According to r2SCAN meta-GGA, Bi2ScInO6 (R3) (at 300 K) has a median free path (heat carriers) of 46 nm, a median speed (heat carriers) of 2.2 km/s and a median lifetime (heat carriers) of 16 ps. At the r2SCAN+rVV10 level, CuIn4AlSe8 (copper indium aluminum selenide) (#111) (T/K = 600) shows a lattice thermal conductivity (a) of 1.4 W/(m K), a lattice thermal conductivity (b) of 1.4 W/(m K) and a lattice thermal conductivity (c) of 1.2 W/(m K). At the r2SCAN+rVV10 and r2SCAN level, TlHoSe2 (thallium holmium selenide) (#166) shows an electron Frohlich coupling of 1.85, an electron polaron binding of 37 meV, an electron polaron mass of 0.87 m_e, a hole Frohlich coupling of 1.22, a hole polaron binding of 25 meV and a hole polaron mass of 0.33 m_e. At the r2SCAN meta-GGA level, AgCu2TaS4 (silver copper tantalum sulfide) (#111) shows a formation energy of -0.7 eV per atom. At the HSE06 + SOC level, mobile electrons in CdSb2 (cadmium antimonide) (#98) shows a Seebeck coefficient at 600 K (doping 1e+18 per cm³) of -286 μV/K, a Seebeck coefficient at 600 K (doping 1e+19 per cm³) of -193 μV/K and a Seebeck coefficient at 600 K (doping 1e+20 per cm³) of -75 μV/K. At the r2SCAN meta-GGA level, MgGeTeO6 (#163) (T/K = 600) shows a median speed (heat carriers along the best direction) of 3.1 km/s and a median lifetime (heat carriers along the best direction) of 4.1 ps. According to HSE06 + SOC, p-type conduction in barium calcium tungstate (Ba2CaWO6) (#87) has a Seebeck coefficient at 600 K (doping 1e+18 per cm³) of 838 μV/K, a Seebeck coefficient at 600 K (doping 1e+19 per cm³) of 640 μV/K, a Seebeck coefficient at 600 K (doping 1e+20 per cm³) of 442 μV/K and a Seebeck coefficient at 600 K (doping 1e+21 per cm³) of 244 μV/K. According to r2SCAN+U, SrV4O9 (strontium vanadium oxide) (#85) (T/K = 600) has a cubic forces at classical thermal displacements percent of harmonic of 22, a four phonon percent of heat carrying phonons scattering of 12 and a tunnelling percent of conductivity of 17.